the aqueous cleavage of the Si-N bond of Si(NH2)3-NHSiH3 (a cluster model of silicon nitride) by water (helped by ethylenediamine) (3 further explicit waters, etchant at 1 mol/L, associative path) was studied in ωB97M-V/SMD//B3LYP-D4 (remark: this method missed its lab check; probably overstates the barrier, as another protonated group would leave first; ωB97M-V's Si-N barriers are far below those from measured etch rates), where its effective activation Gibbs energy at 25 °C (maximum rise above the lowest preceding minimum, reactants included) equals 69.5 kJ/mol, its log₁₀(k_TST/s⁻¹) per bond (25 °C, [etchant] = 1 M) equals 0.6 and its log_10 of the per-bond second-order Eyring rate constant (M⁻¹ s⁻¹) at 25 °C in the dilute limit equals 1.3.
a free-standing (010) film of 6 cation layers cut from monoclinic (P21/c) ZrO2 (with 2 × (O added as a peroxide) on each face per 27 Å² cell) was studied in HSE06 on r2SCAN+rVV10 geometries (remark: not checked against measurements; the k-mesh can miss a band edge), where its VBM depth below the mean vacuum level of the two faces equals 8.59 eV, its average electron affinity (EA) of the top and bottom surfaces equals 3.87 eV and its calculated band gap Eg (counting any surface states) equals 4.7 eV.
Fe incorporated on the Sn sublattice in cassiterite (SnO2) (charge -1, spin 5/2, about D2h symmetry, nucleus: O with 3 Sn at 2.05 to 2.07 Å, 4.67 Å from the atom with the most spin, mean of 2 alike) was studied in r2SCAN on HSE06 geometries, where its ¹⁷O quadrupole coupling constant equals 6.23 MHz and its ∫(ρ↑ − ρ↓) dV over the atom's Voronoi cell equals 0.007 electrons.
Hf0.5Zr0.5O2 in the polar orthorhombic Pca2_1 phase (stress-free, one quasi-random Hf16Zr16O64 cell) was studied in hybrid DFT (HSE06), where its calculated band gap Eg equals 5.7 eV.